DFT results

With r²SCAN+rVV10, we obtain for Ta (110) in contact with Ta-ended Ta₂N (0001) a work of separation of 5.89 J/m², a work of adhesion (at most twice the metal's surface energy) of 5.72 J/m², a contact angle of 0 degrees and a spacing of 2.35 Å.
With a dielectric-dependent hybrid + spin-orbit coupling, we obtain for Ba0.5Pb0.5Hf0.75Sn0.25O3/YLuO3 on Ba0.5Pb0.5Hf0.75Sn0.25O3(001) (remark: this method failed a lab check: barrier for electrons) an electron barrier from the first layer into the second of 1.970 eV.
Calculations on Zr₂Ni (101) deposited on WSi₂ (101) with r²SCAN+rVV10 yield a work of separation of 4.20 J/m², a shortest distance across of 2.27 Å and a contact potential of -1.57 eV.
Calculations on the junction between In₀.₅Ga₀.₅As₀.₁₈₇₅P₀.₈₁₂₅ and InGaP (In fraction 0.5) (substrate: GaAs(110)) with HSE06 + spin-orbit coupling yield an electron barrier from the first layer into the second of 0.095 eV, a hole barrier from the first layer into the second of 0.146 eV, a calculated first layer's gap of 1.705 eV and a calculated second layer's gap of 1.945 eV.
With r²SCAN+rVV10, we obtain for Pnma YCuS2(100) on P63/mmc BaAgSb(10-12) a work of separation of 0.65 J/m², a shortest distance across of 2.58 Å and an interface dipole of 0.83 eV.
With r²SCAN with HSE06 band edges, we obtain for NbIr3 on ZnO(10-10) (remark: this method failed its lab check) an electron barrier of 0.00 eV and a hole barrier of 2.49 eV.
With r²SCAN+rVV10, we obtain for Rh (111) in contact with polar orthorhombic hafnia-structured ZrO₂ (100) (remark: this method failed a lab check: a work of adhesion's change between two substrates) a work of separation of 1.49 J/m², a work of adhesion (at most twice the metal's surface energy) of 1.49 J/m² and a contact angle of 116 degrees.
With r²SCAN+rVV10, we obtain for NiAl(110) on V2C(111) (ζ-Fe2N structure) a work of separation of 3.14 J/m², a work of adhesion (at most twice the metal's surface energy) of 3.14 J/m², a contact angle of 55 degrees and a spacing of 1.34 Å.
With DFT (r2SCAN), we obtain for sevenfold CoSi₂(001)/Si(001) interface with Ga substituted for Si (incorporated dose: 1.69x10^14 at/cm2) (remark: another sort of site lies lower; a nearly equal site gives another shift; an idealized interface; this method failed its lab check) an electron barrier of 0.65 eV and a hole barrier of 0.12 eV.
Calculations on the Co₃O₄ (111)/ScAl₃N₄ (010) [wurtzite (11-20)] interface with r²SCAN+rVV10 with HSE06 band edges yield a valence offset (film less substrate) of 0.21 eV and a conduction offset (film less substrate) of -1.63 eV.
With r²SCAN+rVV10 with dielectric-dependent hybrid r²SCAN band edges, we obtain for I-42d CdGeAs2(110) on I-42d AgAlSe2(110), fit 3 (remark: this method missed its lab check) a valence offset (film less substrate) of 1.29 eV and a conduction offset (film less substrate) of -1.03 eV.
Calculations on N_Si at the Y₃Si₅(0001)/Si(111) interface (incorporated dose: 1.3x10^14 at/cm2) with hybrid DFT (HSE06) (remark: another sort of site lies lower; a lone dopant may differ; an idealized interface; the same calculation in r2SCAN failed its lab check) yield an energy relative to the main interface site (in place of Si, in the interior of Si) of 1.85 eV, an energy relative to the main interface site (in place of Si, in the third atomic layer of Si) of 1.46 eV, an energy relative to the main interface site (as an interstitial, in the interface) of -1.04 eV, an energy relative to the main interface site (in place of Si, in the interface) of 0.00 eV and an energy relative to the main interface site (in place of Si, in the interior of Y3Si5) of 0.90 eV.